DFT results

Task: estimate the r2SCAN result for ScMn4P2 in P4_2/mnm, no. 136.
Answer: density 5.73 g/cm³, energy above competing phases 40 meV/atom, cohesive energy 4.09 eV/atom and states at Fermi level 0.52 per eV per atom